First-principles data

At the r2SCAN+rVV10 level, AuInSnSe3 (Cmcm) shows a DOS effective mass md* of the conduction band of 0.79 m_0, a 300 K effective density of conduction-band states NC of 1.8e+19 per cm³, an energy offset of the second conduction band from the first of 0.48 eV, a hole effective mass mh* of 0.35 m_0, a hole DOS mass mdh of 0.66 m_0 and an effective DOS Nv (T = 300 K) of 1.3e+19 per cm³. According to r2SCAN, rhombohedral Sn3W(PO4)6 (R3) has a DOS effective mass md* of the conduction band of 16 m_0, a 300 K effective density of conduction-band states NC of 1.5e+21 per cm³, an energy offset of the second conduction band from the first of 0.01 eV, a hole effective mass mh* of 9.4 m_0, a hole DOS mass mdh of 14 m_0 and an effective DOS Nv (T = 300 K) of 1.2e+21 per cm³. At the r2SCAN+rVV10 level, cubic Rb2LiLuBr6 (Fm-3m) shows a DOS effective mass md* of the conduction band of 3.3 m_0, a 300 K effective density of conduction-band states NC of 1.5e+20 per cm³, an energy offset of the second conduction band from the first of 0.00 eV, a hole effective mass mh* of 1.5 m_0, a hole DOS mass mdh of 6.2 m_0 and an effective DOS Nv (T = 300 K) of 3.8e+20 per cm³. At the r2SCAN+U level, CaCrP2O7 (P-1) shows a DOS effective mass md* of the conduction band of 10 m_0, a 300 K effective density of conduction-band states NC of 8.2e+20 per cm³, a ΔE to next CB (same spin) of 0.00 eV, a hole DOS mass mdh of 15 m_0, an effective DOS Nv (T = 300 K) of 1.5e+21 per cm³ and a separation of the two highest valence bands in the VBM spin channel of 0.03 eV.